Computed values

r²SCAN+rVV10 predicts that W-site Ga in free-standing 2H-WSe2 single layer has a preferred charge state when the Fermi level lies at the middle of the band gap of 0.00 e.
DFT-r2SCAN predicts that the V_N–F complex in tantalum(III) nitride (space group P-6m2) (remark: not checked against measurements) has a log10 of the vacancy-to-host-atom ratio at which half of the fluorine is trapped at 100 °C of -45.8, a log10 of the vacancy-to-host-atom ratio at which half of the fluorine is trapped at 400 °C of -25.8 and a log10 of the vacancy-to-host-atom ratio at which half of the fluorine is trapped at 800 °C of -16.6.
r²SCAN on HSE06 geometries gives the vacancy-vacancy pair (Vac(Ga)–Vac(As)) in ZB gallium monoarsenide (net charge -1, electron spin 1/2, roughly Cs local symmetry) (remark: this charge is never the stable one) a sum of As atomic spin populations of 0.28 electrons and a sum of Ga atomic spin populations of 0.72 electrons.
DFT-r2SCAN gives W at an interstitial site (W(i)) in corundum (aluminum(III) oxide) (remark: the guest may have taken a host atom's site) a nearest-neighbour W–O distance, charge state +5 of 1.85 Å, a nearest-neighbour W–O distance, charge state +4 of 1.91 Å and a nearest-neighbour W–O distance, charge state +3 of 2.01 Å.
RPBE//rev-vdW-DF2 gives decomposition of adsorbed CCHCHC(C)O to adsorbed CHCHC and adsorbed CCO on the Rh(211) surface an energy barrier for the surface reaction from the adsorbed initial state of 0.87 eV.
RPBE on rescaled r²SCAN geometries predicts that a suspended (110)-oriented film, 0.61 nm in thickness, of nickel monoaluminide (space group Pm-3m) (3-atomic-layer-thick film) has an electronic density of states at the Fermi energy, N(E_F) of 0.561 states/(eV atom).
rev-vdW-DF2//r²SCAN+rVV10 predicts that the reaction [C4H9S]* + MoCl5 → Cl* + [C4H9S]MoCl4 at a full inhibitor layer of butanethiol (bound by BuSH + OH* → C4H9S* + H2O; 4.1 per nm²), less one molecule per cell, on native oxide of tungsten, modeled as amorphous WO3 with 4.1 OH per nm² (1.46 nm² surface unit cell) (remark: not checked against measurements; from a constrained structure, not a true saddle; one patch of a glass that a learned potential made) has a TS energy relative to separated reactants of 0.17 eV and a ΔE‡ (from the adsorbed state) of 1.38 eV.
ωB97M-V/C-PCM//B3LYP-D4 gives the rupture of the Si–N linkage upon OH⁻ attack on Si(NH2)3–NH2 (a molecular model of silicon nitride) in aqueous media (explicit solvation by 3 further H2O, 1 mol dm⁻³ etchant, by an associative mechanism) (remark: this method missed its lab check) a ΔG(separated reactants → reactant complex) at 25 °C of 36.5 kJ/mol, a G_rel of the 1st TS (forming Si–O bond, 25 °C, zero at separated reactants) of 72.8 kJ/mol, a Gibbs free energy of the first intermediate (adduct) relative to the separated reactants at 25 °C of 51.9 kJ/mol, a Gibbs free energy of the second transition state (H transfer) relative to the separated reactants at 25 °C of 57.1 kJ/mol, a ΔG of the second intermediate vs. separated reactants (adduct, 25 °C) of 44.5 kJ/mol and a G(product complex) − G(separated reactants) at 25 °C of -28.2 kJ/mol.
transition-state theory on rev-vdW-DF2//r²SCAN+rVV10 predicts that the reaction Al(CH3)2* → AlCH3* + CH3* (decomposition of an adsorbed fragment; the group's CH3 moves to a surface Si atom that is three or more bonds from its site, and its Al atom bonds to a surface Si atom that is two bonds from its site) at the two atoms of one dimer (Si-Al(CH3)2 and Si-CH3) on Si(001)-(2×1), bare except at the reaction site (surface cell area 2.36 nm²) (remark: r2SCAN+rVV10 missed its lab check on barriers; a state with two lone dangling bonds may have a lower, spin-polarized form; the surface rearranged as it relaxed) has a log10 of the rate constant in s⁻¹ from the start of the path at 400 °C of 9.7, a log10 of the rate constant in s⁻¹ from the start of the path at 600 °C of 10.3, a log10 of the rate constant in s⁻¹ from the start of the path at 800 °C of 10.7 and a log10 of the rate constant in s⁻¹ from the start of the path at 1000 °C of 11.0.
DD-PBE0 gives interstitial O in amorphous In-Ga-Zn oxide (In:Ga:Zn = 5:1:6) (Fermi level at the conduction band minimum, against ½O2) (remark: a learned potential made the glass; not checked against measurements, and a related check on crystals missed) a formation energy spread (1σ) over sites at charge 0 of 0.29 eV and a formation energy spread (1σ) over sites at charge -2 of 0.34 eV.
spin-polarized r²SCAN+rVV10 on geometries relaxed without spin predicts that the short-circuited TiC(111)/wz-Al0.67Sc0.33N(0001)/TiC(111) heterostructure with each electrode terminated by its Ti plane (8 cation layers thick, ordered alloy with minority cations in zigzag chains, rock-salt TiC strained to match the film, abrupt interfaces, single domain) (remark: the same calculation in r2SCAN+rVV10 missed its lab check; the electrode is strained by up to 7.1%; a band edge is near the Fermi level in r2SCAN+rVV10, so carriers may spill into the film; includes any change in the interface's bonding) has an n-type Schottky barrier for P away from the electrode relative to P toward it of 0.39 eV.
LAK on r²SCAN geometries predicts that a Ga atom (bonded to 4 O; to 5 O without the defect; 2.68 Å from the defect) at an O vacancy holding one H (charge +1; as H on metal; the missing O was bonded to 3 Ga; nearest metals Ga at 1.7 Å, Ga at 2.7 Å, Zn at 3.2 Å, Ga at 3.3 Å and Zn at 3.5 Å) in non-crystalline In–Ga–Zn oxide with [In]:[Ga]:[Zn] = 1:2:1 (remark: such values missed their lab check; a learned potential made the glass) has a ⁷¹Ga QCC (C_Q) of -14.5 MHz.